Simulation summary

crystal & case & theory & remark & result \\
\hline
amorphous InZnO_x (In/Zn = 2/1) & O atom (bonded to 4 In; 2.76 Å from the defect) at interstitial H (charge -1; as H on metal; nearest metals Zn at 1.7 Å, In at 2.0 Å, Zn at 2.5 Å, In at 3.1 Å and In at 3.3 Å) & r²SCAN & such values missed their lab check; a learned potential made the glass; usually not the lowest form at this charge; includes a lasting rearrangement of the glass & ¹⁷O C_Q 2.09 MHz; quadrupolar asymmetry parameter η_Q 0.62 \\
reaction 3/2 [RhCl(PF3)2]2(g) + 11/2 SiH4(g) → Rh3Si4(s) + 6 PF3(g) + 3/2 SiCl2(g) + 11 H2(g) & - & ωB97M(2) with measured sublimation enthalpies and rev-vdW-DF2's formation energy of the solid & the same calculation in ωB97M-V missed its lab check & ΔH_rxn(298 K) -2.12 eV \\